Calculated properties

At the r2SCAN level, CoPd12Pt3 (space group P4/mmm) shows a nearest-neighbour bond length d(Co–Pd) of 2.69 angstrom, a shortest Pd–Pd distance of 2.69 angstrom and a nearest-neighbour bond length d(Pd–Pt) of 2.76 angstrom. According to r2SCAN, hexagonal Ga<sub>3</sub>Hf<sub>2</sub>Zr<sub>3</sub> (space group P6<sub>3</sub>/mcm) has a density of states at the Fermi level of 0.76 per eV per atom.